DFT results

compound; space group; functional; result; experiment
MnCo3; P4/mmm; r2SCAN; "crystallographic density Dx 8.30 g/cm^3; energy above the convex hull of competing phases 8 meV atom⁻¹; cohesive energy Ec 4.46 eV per atom; D(EF) 0.69 per eV per atom"; -
Cd4Mg2Ba; I4/mmm; r2SCAN; "crystallographic density Dx 5.99 g/cm^3; energy above the convex hull of competing phases -6 meV atom⁻¹; cohesive energy Ec 1.65 eV per atom; D(EF) 0.32 per eV per atom"; -
HgLiPS4; I-4; r2SCAN+rVV10; "crystallographic density Dx 4.10 g/cm^3; energy above the convex hull of competing phases 14 meV atom⁻¹; cohesive energy Ec 3.17 eV per atom"; -
PtMgSc; Cmcm; r2SCAN; "crystallographic density Dx 7.85 g/cm^3; cohesive energy Ec 4.75 eV per atom; D(EF) 0.612 per eV per atom"; -
Ag2ZnSiS4; Pc; r2SCAN; "crystallographic density Dx 4.36 g/cm^3; energy above the convex hull of competing phases -15 meV atom⁻¹; cohesive energy Ec 3.58 eV per atom"; density = 4.366 g/cm³ (monoclinic, calculated from X-ray cell)
CrCuSe2; R3m; r2SCAN+rVV10; "crystallographic density Dx 6.03 g/cm^3; energy above the convex hull of competing phases 42 meV atom⁻¹; cohesive energy Ec 3.90 eV per atom"; -
InSc2N; P63/mmc; r2SCAN; "crystallographic density Dx 5.30 g/cm^3; energy above the convex hull of competing phases 40 meV atom⁻¹; cohesive energy Ec 5.14 eV per atom; D(EF) 0.54 per eV per atom"; -
Ag2GeTe3; Cc; r2SCAN+rVV10; "crystallographic density Dx 6.09 g/cm^3; energy above the convex hull of competing phases 13 meV atom⁻¹; cohesive energy Ec 3.04 eV per atom"; -
Ca3Co2O6; R-3c; r2SCAN; "crystallographic density Dx 4.54 g/cm^3; energy above the convex hull of competing phases 37 meV atom⁻¹; cohesive energy Ec 5.35 eV per atom"; -
HfBiSbO4S; P21/c; r2SCAN+rVV10; "crystallographic density Dx 8.35 g/cm^3; energy above the convex hull of competing phases 61 meV atom⁻¹; cohesive energy Ec 5.40 eV per atom"; -
CaHf3B8; P6/mmm; r2SCAN; "crystallographic density Dx 8.80 g/cm^3; cohesive energy Ec 6.78 eV per atom; D(EF) 0.178 per eV per atom"; -
LiNbO3-type ZnGeO3; -; r2SCAN; "crystallographic density Dx 6.48 g/cm^3; energy above the convex hull of competing phases 81 meV atom⁻¹; cohesive energy Ec 4.43 eV per atom"; -